Calculations on an O atom (bonded to 2 In and 1 Ga; 3.90 Å from the defect) at an O vacancy holding two H (charge +2; as one H on metal and a hydroxyl; the missing O was bonded to 1 In, 1 Ga and 1 Zn; nearest metals Ga at 1.8 Å, In at 2.1 Å, Zn at 2.6 Å, Ga at 3.1 Å and Zn at 3.8 Å) in amorphous InGaZnO4 of low density (4.75 g/cm³) with DFT (r2SCAN) (remark: not checked against measurements; a learned potential made the glass; without the cell's charged background, about 0.2 eV higher per unit of positive charge; with the core hole its sign may differ) yield a ΔE_B(O 1s, initial state) with respect to the pristine-film O average of 0.02 eV and an initial-state O 1s core-level shift (CLS) from the same atom's binding energy in the pristine structure of 0.40 eV.
With DFT (r2SCAN), we obtain for N on Te's site next to interstitial H in ZnTe (space group F-43m) (charge 0, C3v symmetry, local vibrational mode: the 2nd highest of 5, a bend or wag of H across its bond to N, 2-fold degenerate) a fraction of the mode's kinetic energy localized on the defect's H atom of 0.92 and a fraction of the mode's kinetic energy localized on the defect's N atom of 0.08.
With rev-vdW-DF2, we obtain for F_Al in CuAl2(001) (θ phase, Al termination, depth 4.7 Å) (structural relaxation displaces fluorine from the site) a F height above the topmost atoms of the clean surface of -6.27 Å, an off-centre displacement of the fluorine atom of 1.96 Å, a distance between F and the closest Al atom of 1.86 Å, a Bader charge of the fluorine atom of -1.02 e and a maximum atomic displacement d_max in the host of 0.37 Å.
Calculations on a N_i-H_i pair in 4H-SiC (4H polytype, charge +1, Cs symmetry, local vibrational mode: the 4th highest of 5, a bend or wag of H across its bond to C) with DFT (r2SCAN) yield a harmonic vibrational frequency of 1090 1/cm and a harmonic vibrational frequency with carbon-13 substituted for carbon-12 at a neighbouring site 1.09 Å from the defect's hydrogen atom of 1089 1/cm.
With r2SCAN+rVV10//rev-vdW-DF2, we obtain for Mo(c-CCHCHCHCH)(CH2CHCH2)(CO)2* → Mo(CH2CHCH2)(CO)2* + c-CCHCHCHCH* on Mo(110) (remark: the same calculation in rev-vdW-DF2 missed its lab check) an activation barrier relative to the adsorbed reactant of 0.44 eV.
With RPBE//r2SCAN+rVV10, we obtain for the reaction Hf* + 4 F* + HNMe2(g) → Hf vacancy + HfF3(NMe2)(g) + HF(g) at a top Hf atom (originally bonded to 5 F and 1 O) on amorphous HfO2 with 6.7 F/nm² (A = 1.19 nm² per surface cell) (remark: r2SCAN+rVV10 missed its lab check on which materials etch; one patch of a glass that a learned potential made; the surface is metastable, as it has a lower form) an overall reaction energy, normalised to the number of atoms removed of 2.69 eV.
Calculations on tetrakis(tert-butoxo)hafnium adsorbed on a full inhibitor layer of trimethoxy(propyl)silane (bound by Si(nPr)(OMe)3 + H* → SiC5H13O2* + CH4O; 2.8 per nm²), less one molecule per cell, on amorphous SiO2 with 4.1 OH/nm² (slab cell with a surface area of 1.45 nm²) with transition-state theory on ωB97M-V//r2SCAN+rVV10 (remark: not checked against measurements; crowded by its periodic images; one patch of a glass that a learned potential made; the slab has a lower form; with estimated vibrations) yield an Arrhenius E_des for intact molecular desorption at 250 °C of 1.03 eV, a log10 of the rate constant for non-dissociative desorption in s⁻¹ at 150 °C of 8.5, a log10 of the rate constant for non-dissociative desorption in s⁻¹ at 250 °C of 10.9 and a log10 of the rate constant for non-dissociative desorption in s⁻¹ at 350 °C of 12.5.
With transition-state theory on rev-vdW-DF2//r2SCAN+rVV10, we obtain for the reaction Hf(NMe2)4 → Hf(NMe2)3* + NMe2* (Hf(NMe2)4 = tetrakis(dimethylamido)hafnium) at a full inhibitor layer of 1-hexyne (bound by BuCCH → C6H9* + ½ H2; 6.3 per nm²) on bare Ru(0001) (1.57 nm² cell, gas at 10 Pa) (remark: not checked against measurements; a structure isn't fully relaxed; a surface atom is drawn up, over an unknown barrier; from a constrained structure, not a true saddle; with estimated vibrations) a log10(k/s⁻¹) from the adsorbed state at 250 °C of -73.8.
Calculations on the reaction [C4H9S]* + Mo(NtBu)2(NMe2)2 → NMe2* + [C4H9S]Mo(NtBu)2(NMe2) (Mo(NtBu)2(NMe2)2 = bis(tert-butylimido)bis(dimethylamido)molybdenum) at a full inhibitor layer of butanethiol (bound by BuSH → C4H9S* + ½ H2; 5.6 per nm²), less one molecule per cell, on bare (100) face of TiN (1.78 nm² surface unit cell, gas-phase pressure of 10 Pa) with transition-state theory on rev-vdW-DF2//r2SCAN+rVV10 (remark: not checked against measurements; from a constrained structure, not a true saddle; its electronic state is in doubt; the final products' energy is unknown; the reference layer relaxed to a lower form; with estimated vibrations) yield a log10 of the net turnover frequency in s⁻¹ at 150 °C, neglecting competing reactions of -74.6, a log10 of the net turnover frequency in s⁻¹ at 250 °C, neglecting competing reactions of -61.7 and a log10 of the net turnover frequency in s⁻¹ at 350 °C, neglecting competing reactions of -53.0.
With RPBE//rev-vdW-DF2, we obtain for the decomposition of chemisorbed or physisorbed AlBrCl2 to surface-bound AlBrCl and Cl on Al/Sc-terminated Al3Sc(111) an activation barrier relative to the adsorbed reactant of 0.22 eV and an energy of the activated complex relative to the reactant in the gas phase of -0.81 eV.
With optB88-vdW//rev-vdW-DF2, we obtain for atomic hydrogen adsorbed on the Al-terminated (100) surface of RuAl with 20.5 preadsorbed oxygen atoms per nm² (lateral cell area: 1.07 nm²) (remark: the same calculation in rev-vdW-DF2 missed its lab check on clean surfaces; the surface itself rearranges; an adsorbed state may be short-lived; the layer has a lower arrangement that the search missed; may include a further rebuilding of the surface) a ΔE_f (vs. H2(g)) of -0.60 eV and an adsorption energy penalty vs. the clean surface (positive = weaker binding) of -0.35 eV.
With r2SCAN-D4//ωB97X-D3(BJ), we obtain for dissociative ionization of gaseous RuBr2(CO) into RuBr(CO) + Br⁺ + 2 e⁻ by electron impact (remark: not checked against measurements; a ground state's spin is unsure) a 0 K thermochemical limit for the reaction of 15.01 eV.
With optB88-vdW//rev-vdW-DF2, we obtain for the reaction W((CH3)3CN)2(N(CH3)2)2* + H* → W((CH3)3CN)2(N(CH3)2)* + HN(CH3)2* on W(110) (remark: the same calculation in rev-vdW-DF2 missed its lab check) a transition-state energy relative to the separately adsorbed reactants of 1.50 eV.
Calculations on the bound Cl–vacancy pair, with the vacancy on the Ni site, in Al1 Ni3 (space group Pm-3m) (Cl neighboring 4 Ni and 4 Al, vacancy creation included, reference states: Cl2(g) for added Cl, elemental nickel for removed Ni) with r2SCAN+rVV10 on rescaled r2SCAN geometries (remark: not checked against measurements; run without spin, though r2SCAN would give the crystal moments) yield a heat of solution without zero-point correction of 2.11 eV and a zero-point-corrected dissolution energy (zero-point term from r²SCAN) of 2.14 eV.
Calculations on a P_Si-C_N pair in beta-Si3N4 (global-minimum configuration found for each charge state) with DD-r2SCAN (remark: its two charges lie on unlike sites or axes; not checked against measurements) yield a (+/0) thermodynamic transition level above the valence band edge of 1.62 eV, a dε(+1/0)/dP, referenced to the VBM of -6 meV/GPa and a pressure coefficient of the (+1/0) transition level relative to the conduction band, as depth below the CBM of 20 meV/GPa.
Calculations on Si-N bond breaking in silicon nitride (modeled by the cluster Si(NH2)2(OH)-NHSiH3) by an aqueous F⁻/NH4⁺ etchant (3 additional explicit water molecules, 1 M preassociated etchant, associative pathway) with ωB97M-V/C-PCM//B3LYP-D4 (remark: this method missed its lab check) yield a Gibbs free energy change from the separated reactants to the fourth intermediate (an adduct) at 25 °C of 24.8 kJ mol⁻¹, a Gibbs energy change from the separated reactants to the fifth transition state (Si–N bond rupture) at 25 °C of 30.0 kJ mol⁻¹ and a Gibbs free energy change from the separated reactants to the product complex at 25 °C of -31.6 kJ mol⁻¹.
With r2SCAN+rVV10, we obtain for the reaction SiH2Cl* → SiH2* + Cl* (decomposition of an adsorbed fragment; the group's Cl moves to a surface Si atom that is three or more bonds from its site, and its Si atom bonds to a surface Si atom that is two bonds from its site) at the two atoms of one dimer (Si-SiH2Cl and Si-Cl) on otherwise clean Si(001)-2×1, with one P atom just under the site (2.36 nm² cell) a TS distance between the Cl and Si atoms that become bonded of 2.54 Å, a d(Si–Si) at the TS (bond formed) of 3.12 Å, a R(Si-Cl) in the transition-state geometry, bond broken of 2.31 Å and a lower-bound estimate of the transition structure's imaginary frequency of 146 1/cm.
Calculations on a 6-layer stack of H-MoTe2 in AbA BcB CaC AbA BcB CaC stacking (registry given bottom first, anions in caps) with DFT (LDA) (remark: not checked against measurements) yield an average electrostatic potential at the atoms of layer 2 relative to those of layer 1 (layers numbered from the bottom) of -54.8 mV, an average electrostatic potential at the atoms of layer 3 relative to those of layer 2 (layers numbered from the bottom) of -69.3 mV, an average electrostatic potential at the atoms of layer 4 relative to those of layer 3 (layers numbered from the bottom) of -68.8 mV, an average electrostatic potential at the atoms of layer 5 relative to those of layer 4 (layers numbered from the bottom) of -68.8 mV and an average electrostatic potential at the atoms of layer 6 relative to those of layer 5 (layers numbered from the bottom) of -79.8 mV.
With r2SCAN+rVV10, we obtain for a single W adatom on bare GaN(10-10) (remark: this method missed its lab check on metal adatoms; a lower site may have been missed; the adatom is metastable, as it's lower once it enters or rearranges the surface; functionals disagree on its spin) an energy of adsorption from the free atom (negative for stable adsorption) of -4.197 eV.
Calculations on the ligand-exchange pathway from CuI + SiH2Cl2 to CuCl + SiH2ClI in the gas phase with ωB97X-D3(BJ) yield a d(Cu–Cl) of the new bond in the first product of 2.08 Å, a Mayer bond order (MBO) of the newly formed Cu–Cl bond in the first product of 0.94, a net atomic charge of Cu in the first product by Hirshfeld partitioning of 0.42 e, an interatomic distance R(Si-I) of the newly created bond in the second product of 2.41 Å, a Mayer bond order between the newly bonded Si and I atoms in the second product of 1.18 and a Hirshfeld charge of the silicon atom in the second product of 0.30 e.
With LAK on r2SCAN geometries, we obtain for a Zn atom (bonded to 4 O; to 5 O without the defect; 2.43 Å from the defect) at an O vacancy holding one H (charge +1; as H on metal; the missing O was bonded to 1 In and 3 Zn; nearest metals Zn at 2.0 Å, Zn at 2.1 Å, Zn at 2.4 Å, In at 2.5 Å and In at 3.0 Å) in amorphous phase of In-Ga-Zn-O with 3:1:1 cation stoichiometry (remark: such values missed their lab check; a learned potential made the glass) a ⁶⁷Zn quadrupole coupling constant (C_Q) of -19.8 MHz.
With transition-state theory on RPBE, we obtain for a single Ir adatom on fcc Co(111) (remark: the same calculation in r2SCAN+rVV10 missed its lab check on barriers; only a scale, as the barrier is under 3 kT) a single-path hopping rate in the most favourable direction at 400 °C of 1.3e+11 s⁻¹.
With CCSD(T)//ωB97X-D3(BJ), we obtain for the gas-phase ion-pair formation e⁻ + SnMe(OH) → SnMe⁺ + OH⁻ + e⁻ (remark: not checked against measurements) a 0 K thermochemical limit for the reaction of 8.97 eV.
With LAK on r2SCAN geometries, we obtain for an O atom (bonded to 2 In and 2 Ga; 2.89 Å from the defect) at an O vacancy holding one H (charge -1; as H on metal; the missing O was bonded to 1 In, 1 Ga and 2 Zn; nearest metals Zn at 1.4 Å, Ga at 1.6 Å, Zn at 2.3 Å, In at 2.4 Å and Ga at 3.4 Å) in amorphous phase of In-Ga-Zn-O with 1:3:2 cation stoichiometry (remark: such values missed their lab check; a learned potential made the glass; it may ionize in a larger cell; metals trap two of the electrons, and in HSE06 such forms are almost never as stable as charge +1) a ¹⁷O C_Q of 1.66 MHz.
With TASK, we obtain for P_In near the Al2O3/In-terminated InP(001) interface (0.9 Å into the InP from interface 1, the upper cation-terminated (001) face of InP against Al2O3, at a site bonded to 3 O + 2 P) (remark: one site in one model; shallow levels aren't counted; a charge may be bound only by the small cell) an energetically favoured charge state with E_F at the top of the InP valence band of 0.00 e and a stable charge state at the CBM of InP of -2 e.
Calculations on intermediate 1 in the scission of the Ge-O bond of GeO2 (cluster model Ge(OH)F2-OGe(OH)3) by H3PO4 in an aqueous medium (3 further explicit waters, etchant at 1 mol/L, associative path; at this point: adduct) with B3LYP-D4/C-PCM yield a germanium–oxygen separation along the bond to the leaving group of 1.783 Å.
With DFT (r2SCAN), we obtain for an O atom (bonded to 2 In and 1 Ga; 3.31 Å from the defect) at interstitial H (charge -1; as H on metal; nearest metals In at 1.9 Å, In at 2.1 Å, In at 2.9 Å, In at 3.0 Å and Zn at 3.4 Å) in amorphous phase of In-Ga-Zn-O with 4:1:1 cation stoichiometry (remark: not checked against measurements; a learned potential made the glass; usually not the lowest form at this charge; without the cell's charged background, about 0.2 eV higher per unit of positive charge; with the core hole its sign may differ) a ΔE_B(O 1s, initial state) with respect to the pristine-film O average of -0.20 eV and an initial-state O 1s core-level shift (CLS) from the same atom's binding energy in the pristine structure of -0.01 eV.
Calculations on an H2O impurity (one molecule, intact or as two OH) in amorphous 1:1:4 In-Ga-Zn oxide (averaged over sites neighbouring voids) with hybrid DFT (HSE06) (remark: a learned potential made the glass; not checked against measurements, and a related check on crystals missed) yield a dissociation energy ΔE_diss (intact molecule → two hydroxyls) of -0.68 eV.
With r2SCAN+rVV10, we obtain for HfO2:Ca (Pca2₁, 3.12% cation-site substitution, 1.56% of O sites vacant for charge balance) ((111) film, -1% biaxial strain, one Hf31CaO63 SQS) a mean Born dynamical charge of Ca of 2.56 e, a mean Born dynamical charge of Hf of 5.17 e and a mean Born dynamical charge of O of -2.59 e.
Calculations on the gas-phase reaction BH2OC(CF3)(CHC(CF3)(O)) → BHOC(CF3)(CHC(CF3)(O)) + H with a collision-limit estimate on PBE0-D3(BJ) with Lindemann falloff (remark: not checked against measurements) yield a decadic logarithm of the maximum rate coefficient in s⁻¹ at 300 °C in 100 Pa of N2 of 0.4.
With optB88-vdW//rev-vdW-DF2, we obtain for the reaction H2* → 2 H* on Si-terminated CoSi2(111) precovered with 2.0 Co(Cp) per nm² (lateral cell area: 1.49 nm²) (remark: not checked against measurements) a reaction energy with each species adsorbed separately of -0.25 eV.
Calculations on o-HfO2 (Pca21) with 12.5 cation % Al filled layer by layer into adjacent cation planes stacked along [001] and compensating vacancies at 3.12% of the O positions (uniform P → −P switching, polar ↔ spacer layer conversion, unstressed Hf28Al4O62 cell) with DFT (LDA) (remark: not checked against measurements) yield a polarisation switching barrier of 50.6 meV per formula unit, an energy offset of the reversed-polarization state from the starting state, without dopant migration of 41.6 meV per formula unit and a spontaneous polarization P_s (half the switched charge along c) of 40.0 μC/cm2.